r²SCAN+rVV10 run on a free-standing (100) film of 6 cation layers cut from monoclinic (P21/c) ZrO2, with 1 × (3 O replaced by 2 N) on each face per 28 Å² cell (remark: not checked against measurements) finished: mean bond length of N bound to 4 cations (inside the film) = 2.11 Å, mean Bader charge of N bound to 4 cations (inside the film) = -1.58 e
r²SCAN+rVV10 run on freestanding (111)-oriented Hf0.5Zr0.5O2 thin film 5 cation layers thick, cut from the ferroelectric orthorhombic Pca2_1 phase, polar axis c, Hf and Zr in alternate planes, with 1 × (3 O replaced by 2 N) on each face per 45 Å² cell (remark: not checked against measurements) finished: mean bond length of N bound to 4 cations (inside the film) = 2.16 Å, mean Bader charge of N bound to 4 cations (inside the film) = -1.67 e
r²SCAN+rVV10 run on unsupported (11-20) slab of corundum-type α-Al2O3 (space group R-3c) containing 6 cation layers, indexed on a 4.8 × 4.8 × 13.0 Å cell, with 2 × (O replaced by NH) on each face per 36 Å² cell (remark: not checked against measurements) finished: mean bond length of N bound to 4 cations (at the surface) = 1.91 Å, mean Bader charge of N bound to 4 cations (at the surface) = -2.34 e, mean bond length of NH2 bound to 2 cations (at the surface) = 1.97 Å, mean Bader charge of NH2 bound to 2 cations (at the surface) = -0.81 e, mean bond length of O bound to 3 cations (at the surface) = 1.86 Å, mean Bader charge of O bound to 3 cations (at the surface) = -1.66 e